DFT results

Task: estimate the TASK on r2SCAN+rVV10 geometries result for a shorted capacitor of polar (Pca21) Hf0.5Zr0.5O2 (111) between Ru(0001) electrodes (6 cation planes thick, ordered alloy, hcp Ru strained to fit the film, abrupt single-domain model, polarization counted from cubic fluorite, with Sc in place of all the outermost cations and 1/2 O removed for each outermost cation at its top interface, polarized away from the top interface) (remark: the same calculation in HSE06 missed its lab check).
Answer: electron barrier (interface that the polarization points away from) 2.55 eV, electron barrier (interface that the polarization points toward) 2.36 eV, hole barrier (interface that the polarization points away from) 2.74 eV and hole barrier (interface that the polarization points toward) 2.93 eV

Q: What does PBEsol with a finer k-mesh on r2SCAN+rVV10 geometries give for a shorted capacitor of wurtzite ZnO (0001) between Mo(110) electrodes (8 cation planes thick, bcc Mo strained to fit the film, single domain) (remark: the same calculation in HSE06 missed its lab check; an interface reacted; carriers spilled into the film in r2SCAN+rVV10, so barriers and fields reflect a pinned band edge, not the interface)?
A: The electron barrier (interface that the polarization points away from) is -0.86 eV, the electron barrier (interface that the polarization points toward) is -0.78 eV, the hole barrier (interface that the polarization points away from) is 1.57 eV and the hole barrier (interface that the polarization points toward) is 1.48 eV.

Q: What does r2SCAN+rVV10 give for a shorted capacitor with a tetragonal PbTiO3 (001) ferroelectric layer (P4mm) on SrRuO3(001) with SrO termination and under Pt(001) (17 cation planes, TiO2-terminated, cubic perovskite SrRuO3 and fcc Pt electrodes strained to the film, abrupt single-domain model, P down, away from the top interface) (remark: the same calculation in HSE06 missed its lab check; carriers spilled into the film in r2SCAN+rVV10, so barriers and fields reflect a pinned band edge, not the interface)?
A: The electron barrier (interface that the polarization points away from) is 0.68 eV, the electron barrier (interface that the polarization points toward) is -0.38 eV, the hole barrier (interface that the polarization points away from) is 1.30 eV and the hole barrier (interface that the polarization points toward) is 2.37 eV.

Q: What does LDA on r2SCAN+rVV10 geometries give for a short-circuited Ir(111)/Hf0.5Zr0.5O2(111)/Ir(111) capacitor with the film in the ferroelectric Pca2_1 phase (6 cation planes thick, ordered alloy, fcc Ir strained to fit the film, abrupt single-domain model, polarization counted from cubic fluorite, with 1/2 O removed and 1/2 N added for each outermost cation at its top interface, polarized toward the top interface) (remark: the same calculation in HSE06 missed its lab check)?
A: The electron barrier (interface that the polarization points away from) is 1.74 eV, the electron barrier (interface that the polarization points toward) is 1.44 eV, the hole barrier (interface that the polarization points away from) is 2.22 eV and the hole barrier (interface that the polarization points toward) is 2.52 eV.